Simulation summary

crystal & system & method & remark & result \\
\hline
melt-quenched amorphous InGaZnO$_{4}$ (quench rate 3 K/ps) & Zn atom (bonded to 4 O; 3.22 Å from the defect) at interstitial H (charge -1; as H on metal; nearest metals Ga at 1.6 Å, In at 2.1 Å, Zn at 2.6 Å, Zn at 3.2 Å and Zn at 3.3 Å) & HSE06 on r2SCAN geometries & such values missed their lab check; a learned potential made the glass; usually not the lowest form at this charge; includes a lasting rearrangement of the glass; the sign means little, as η is near 1 & electric quadrupole interaction constant C_Q(⁶⁷Zn) -17.8 MHz \\
amorphous InZnO_x (In/Zn = 1/3) & Zn atom (bonded to 4 O at 1.91 to 2.06 Å) (the higher in coupling of 2 such), pristine structure from quench run 4 & r2SCAN with semicore states & such values missed their lab check; a learned potential made the glass & electric quadrupole interaction constant C_Q(⁶⁷Zn) 18.3 MHz \\
amorphous In-Ga-Zn oxide (In:Ga:Zn = 2:2:1) & Zn atom (bonded to 5 O at 1.89 to 2.37 Å), defect-free, quenched sample 7 & LAK on r2SCAN geometries & such values missed their lab check; a learned potential made the glass; the sign means little, as η is near 1 & electric quadrupole interaction constant C_Q(⁶⁷Zn) -26.1 MHz \\
a-In–Ga–Zn–O with cation ratio In:Ga:Zn = 2:3:1 & Zn atom (bonded to 4 O; 3.79 Å from the defect) at interstitial H (charge -1; as H on metal; nearest metals Ga at 1.5 Å, Ga at 1.9 Å, Ga at 3.1 Å, Ga at 3.6 Å and In at 3.8 Å) & LAK on r2SCAN geometries & such values missed their lab check; a learned potential made the glass; usually not the lowest form at this charge; includes a lasting rearrangement of the glass & electric quadrupole interaction constant C_Q(⁶⁷Zn) 12.3 MHz \\
amorphous In-Ga-Zn oxide (In:Ga:Zn = 1:1:2) & Zn atom (bonded to 4 O at 1.95 to 2.00 Å), defect-free, quenched sample 6 & r2SCAN meta-GGA & such values missed their lab check; a learned potential made the glass & electric quadrupole interaction constant C_Q(⁶⁷Zn) -5.8 MHz; EFG asymmetry parameter η 0.73 \\
amorphous In-Ga-Zn oxide (In:Ga:Zn = 4:2:3) & Zn atom (bonded to 4 O; 2.32 Å from the defect) at interstitial H (charge -1; as a hydroxyl; nearest metals Zn at 2.3 Å, Ga at 2.5 Å, Zn at 2.6 Å, In at 2.8 Å and Zn at 2.9 Å) & HSE06 on r2SCAN geometries & such values missed their lab check; a learned potential made the glass; it may ionize in a larger cell; metals trap two of the electrons, and in HSE06 such forms are almost never as stable as charge +1; includes a lasting rearrangement of the glass; the sign means little, as η is near 1 & electric quadrupole interaction constant C_Q(⁶⁷Zn) 22.6 MHz \\
amorphous InZnO_x (In/Zn = 1/5) & Zn atom (bonded to 4 O; 2.39 Å from the defect) at interstitial H (charge +1; as a hydroxyl; nearest metals Zn at 2.3 Å, Zn at 2.4 Å, Zn at 2.4 Å, Zn at 2.5 Å and Zn at 2.9 Å) & r2SCAN meta-GGA & such values missed their lab check; a learned potential made the glass; includes a lasting rearrangement of the glass & electric quadrupole interaction constant C_Q(⁶⁷Zn) -16.7 MHz; EFG asymmetry parameter η 0.69 \\
amorphous In-Zn oxide (In:Zn = 1:1) & Zn atom (bonded to 4 O; 2.61 Å from the defect) at an O vacancy holding two H (charge +2; as one H on metal and a hydroxyl; the missing O was bonded to 4 In; nearest metals In at 1.9 Å, In at 2.2 Å, In at 2.3 Å, In at 2.3 Å and Zn at 3.5 Å) & HSE06 on r2SCAN geometries & such values missed their lab check; a learned potential made the glass & electric quadrupole interaction constant C_Q(⁶⁷Zn) -19.7 MHz \\
amorphous In-Ga-Zn oxide (In:Ga:Zn = 1:1:4) & Zn atom (bonded to 4 O; 2.94 Å from the defect) at an O vacancy holding one H (charge -1; as H on metal; the missing O was bonded to 4 Zn; nearest metals Zn at 1.5 Å, Zn at 1.7 Å, In at 2.1 Å, Zn at 2.7 Å and Zn at 3.3 Å) & r2SCAN meta-GGA & such values missed their lab check; a learned potential made the glass; it may ionize in a larger cell; metals trap two of the electrons, and in HSE06 such forms are almost never as stable as charge +1 & electric quadrupole interaction constant C_Q(⁶⁷Zn) -14.5 MHz; EFG asymmetry parameter η 0.68 \\
amorphous GaZnO_x (Ga/Zn = 1/2) & Zn atom (bonded to 5 O at 1.92 to 2.30 Å), pristine structure from quench run 2 & r2SCAN meta-GGA & such values missed their lab check; a learned potential made the glass; the sign means little, as η is near 1 & electric quadrupole interaction constant C_Q(⁶⁷Zn) 15.3 MHz; EFG asymmetry parameter η 0.90 \\
amorphous In-Ga-Zn oxide (In:Ga:Zn = 5:1:6) & Zn atom (bonded to 4 O; 3.75 Å from the defect) at interstitial H (charge -1; as a hydroxyl; nearest metals Zn at 2.3 Å, Zn at 2.4 Å, Zn at 2.8 Å, Zn at 2.8 Å and In at 2.8 Å) & LAK on r2SCAN geometries & such values missed their lab check; a learned potential made the glass; it may ionize in a larger cell; metals trap two of the electrons, and in HSE06 such forms are almost never as stable as charge +1; includes a lasting rearrangement of the glass & electric quadrupole interaction constant C_Q(⁶⁷Zn) 16.5 MHz \\
amorphous InZnO_x (In/Zn = 2/1) & Zn atom (bonded to 4 O; 3.02 Å from the defect) at an O vacancy holding two H (charge 0; as two H on metals; the missing O was bonded to 2 In and 2 Zn; nearest metals In at 2.1 Å, Zn at 2.2 Å, Zn at 2.3 Å, In at 2.3 Å and Zn at 3.3 Å) & HSE06 on r2SCAN geometries & such values missed their lab check; a learned potential made the glass; the sign means little, as η is near 1 & electric quadrupole interaction constant C_Q(⁶⁷Zn) -21.6 MHz \\